[WC] Mg2ZrTi in P4mm, (110) surface, 8.4 Å film: workfunction = 3.6 eV
[DFT (PBEsol)] MgNiAu6 in P4/mmm, substitutional cobalt on the nickel site, 1 out of 4: DOS within ~0.4 eV of EF = 0.566 states/eV per atom, spin polarization near the Fermi level = -17.49 %, net μ_spin per cell = 1.535 μB, maximum local spin moment = 1.771 μB